DFT (PBEsol) predicts that Sc5YS6 (space group C2/m) has a Debye temperature (elastic) of 472.8 K.
DFT (r2SCAN) gives a Sn2Ni3Zr2(11-20) slab (space group R3m) (d_slab = 10.9 Å) an E_surf of 1.70 J/m^2.
DFT (PBEsol) predicts that a neutral Se vacancy (site 3 of 6) in SnGeSe2 (space group P3m1) (36-atom cell, from the pure elements) has an E_form of 2.55 eV.
DFT (PBEsol) predicts that a Cu4NiCo(11-20) slab (space group P3m1) (d_slab = 5.0 Å) has a magnetic moment of 0.40 μB per atom.
DFT (PBEsol) predicts that neutral Vac_Ti in Al4Ti2Sc (space group I4/mmm) (28-atom supercell) has an electronic density of states near the Fermi level (within about 0.4 eV) of 0.886 states/eV per atom.
AM05 gives the (001) surface of RhPSe (space group P213) (11.6 Å film) an EA of 4.72 eV.
DFT (LDA) gives a Zn4PdHf(101) slab (space group P4/mmm) (d_slab = 11.5 Å) an electronic density of states near the Fermi level (within about 0.2 eV) of 0.532 states/eV per atom.
HISS predicts that the (001) surface plane of LuVO4 (lutetium vanadate) (space group P2/c) (d_slab = 10.1 Å) has an EA of 4.58 eV.
MACE-MPA-0 (machine-learned potential) gives Sn2Pd8Pt (space group Immm) an incompressibility of 146 GPa.
rev-vdW-DF2 gives HfCu2Se3 (space group P2_1/m) a formation energy of -0.70 eV atom⁻¹.
mTASK predicts that the (11-20) surface of BeCdSSe (space group P3m1) (17.1 Å film) has an EA of 2.25 eV.
DFT (PBEsol) gives neutral Ne_i in Al4Pt3IrCa2 (space group P-4m2) (supercell size: 30 atoms, reference: pure elements) an E_form of 3.40 eV.